Computed values

* LaYHgZn [#216]: DFT-r2SCAN E_f -0.44 eV atom⁻¹
* Mg3AlGaS6 [R3m]: DFT (LDA) (remark: doubtful: it includes the strain energy of another functional's geometry) E_f -1.17 eV atom⁻¹